Computed values

crystal; functional; impurity–vacancy binding energy [eV]; barrier height of the exchange jump [eV]; Q (impurity diffusion) [eV]; log10 of the solute diffusion coefficient in cm²/s
antimony in copper at 350°C; VASP (PBE); 0.511; 0.443; 1.40; -13.35